Simulation summary

Within r2SCAN+rVV10, hexagonal BiNbSe2 (P-6m2, hexagonal) is found to have a calculated bandgap of 0.00 eV. Within r²SCAN, trigonal Tc2Os6IrC (P3m1, trigonal) is found to have a ρ of 19.39 g/cm^3, a decomposition energy (negative if stable) of 73 meV atom⁻¹, a cohesion energy of 7.62 eV/atom and a density of states at the Fermi energy of 0.59 per eV per atom. IrAlSi (F-43m) was studied in GGA-PBEsol, where its magnetic moment per atom equals 0.00 μ_B/atom. Within r²SCAN, orthorhombic Y2Ir2Ge3As (Immm, orthorhombic) is found to have a ρ of 9.36 g/cm^3, a cohesion energy of 5.51 eV/atom and a density of states at the Fermi energy of 0.37 per eV per atom. monoclinic Y4Ru2Te3 (C2/m, monoclinic) was studied in r²SCAN, where its ρ equals 6.47 g/cm^3, its decomposition energy (negative if stable) equals 39 meV atom⁻¹, its cohesion energy equals 5.12 eV/atom and its density of states at the Fermi energy equals 0.49 per eV per atom. monoclinic Cs2TeSeS (Cc, monoclinic) was studied in r2SCAN+rVV10, where its volume equals 37.0 A^3/atom. tetragonal ZrNb5 (P4/mmm, tetragonal) was studied in r²SCAN, where its ρ equals 8.15 g/cm^3, its decomposition energy (negative if stable) equals 44 meV atom⁻¹, its cohesion energy equals 6.26 eV/atom and its density of states at the Fermi energy equals 1.51 per eV per atom. orthorhombic PdSiSe (Pca2_1, orthorhombic) was studied in r2SCAN+rVV10 (remark: without LO-TO splitting), where its highest-frequency Γ mode without LO–TO splitting equals 388 cm^-1. Within PBEsol, harmonic, cubic LiZnSb (element: Sb) is found to have a minimum PBEsol ω_opt at Γ (< 0 if imaginary) of 179 cm^-1, a highest zone-centre vibrational frequency in PBEsol neglecting LO–TO splitting of 250 cm^-1, a lowest phonon frequency at cell-doubling q-points (PBEsol, negative if imaginary) of 50 cm^-1, a largest imaginary phonon frequency from PBEsol (shown as negative, 0 if none) of 0 cm^-1, a maximum phonon frequency (PBEsol) of 321 cm^-1 and a mean vibrational frequency calculated with the PBEsol functional of 170 cm^-1. Within r2SCAN+U, rutile MnF2 (P42/mnm) is found to have a maximum atomic magnetic moment μ_max of 4.26 μB, a saturation magnetic polarisation Js of 0.00 T and an E(lowest non-FM order) − E(FM) of -18 meV per magnetic atom. Experiment gives it an ordered moment of 5 μB (rutile, for Mn). Within r²SCAN, CuBeSi (P4/nmm) is found to have a calculated bandgap of 0.00 eV. hexagonal Ra3Pd2PtCd3 (P-62m, hexagonal) was studied in GGA-PBE, where its formation energy equals -0.44 eV/atom.